| Compound | Space group | System | Method | Remark | Result |
|---|---|---|---|---|---|
| MgNOY | P4/mmm | - | LDA | doubtful | mh* (harmonic average over directions) 0.301 mₑ |
| bismuth antimonate | I41/a | - | r²SCAN | - | mh* (harmonic average over directions) 1.426 mₑ |
| Ag2AlAsS4 | P1 | - | HLE17 | - | mh* (harmonic average over directions) 1.544 mₑ |
| BrCl5Cs2Mn | I4mm | - | r²SCAN | doubtful | mh* (harmonic average over directions) 1.600 mₑ |
| BaO8SrY4 | F-43m | - | PBEsol | - | mh* (harmonic average over directions) 1.542 mₑ; Voigt–Reuss–Hill shear modulus 37.21 GPa; aggregate Young's modulus Y (VRH) 100.7 GPa; highest phonon frequency at q = 0 for the cell used in the calculation 560.2 1/cm; ΔE_mix vs. Fd-3m BaY2O4 and Fd-3m SrY2O4 2.662 meV per atom; ν_VRH 0.353 |
| Al6As3P2Sb | P-4m2 | - | PBEsol | doubtful | mh* (harmonic average over directions) 0.394 mₑ |
| B2MgN4Na2Zn | C222 | - | WC | - | mh* (harmonic average over directions) 1.221 mₑ; highest phonon frequency at q = 0 for the cell used in the calculation 1706 1/cm |
| Br2HK | R-3m | - | WC | - | mh* (harmonic average over directions) 1.567 mₑ |
| GeNa2Te4Zn | I-4 | - | PBEsol+D3(BJ) | - | mh* (harmonic average over directions) 0.366 mₑ |
| Br5CaClSbTl | P1 | - | r²SCAN | - | mh* (harmonic average over directions) 1.445 mₑ; highest phonon frequency at q = 0 for the cell used in the calculation 225.9 1/cm; ΔE_mix vs. P312 CaTlSbCl6 and P312 CaTlSbBr6 -0.098 meV per atom |
| Ca2O3Zn | Cmc21 | - | TASK | doubtful | mh* (harmonic average over directions) 2.138 mₑ |
| O4SSb4Se | Pm | - | LDA | - | mh* (harmonic average over directions) 2.318 mₑ |
| HfTiSn2C4 | P3m1 | - | MS0 | - | mh* (harmonic average over directions) 0.479 mₑ |
| BaBi2S2O4 | C2 | - | PBEsol | doubtful | mh* (harmonic average over directions) 1.881 mₑ |
| CaCdCl2F2 | P2/m | - | OFR2 | doubtful | mh* (harmonic average over directions) 4.395 mₑ |
| GeHf2O8Sn | Cmm2 | - | TASK | - | mh* (harmonic average over directions) 1.841 mₑ |
| GaSb3Se4Te2 | Cm | - | r²SCAN+D3(BJ) | - | mh* (harmonic average over directions) 0.387 mₑ; Voigt–Reuss–Hill shear modulus 14.29 GPa; aggregate Young's modulus Y (VRH) 36.62 GPa; ν_VRH 0.281 |
| Al5As4InP2 | P3m1 | - | mTASK | - | mh* (harmonic average over directions) 0.407 mₑ |
| AsCsZn | C2/m | - | mBJ | doubtful | mh* (harmonic average over directions) 0.401 mₑ |
| LuNO2Ti | I212121 | - | PBEsol | - | mh* (harmonic average over directions) 0.832 mₑ |
| Au2GeSiS4 | Fmm2 | - | LDA | - | mh* (harmonic average over directions) 0.483 mₑ |
| magnesium boronitride | P4/mmm | P4/mmm symmetry prior to optimization | TASK | doubtful | mh* (harmonic average over directions) 1.013 mₑ |
| IN3Sr | P21/m | - | HSE06 | doubtful | mh* (harmonic average over directions) 0.827 mₑ |
| caesium aluminium hydride | F-43m | - | SCAN+rVV10 | doubtful | mh* (harmonic average over directions) 1.557 mₑ |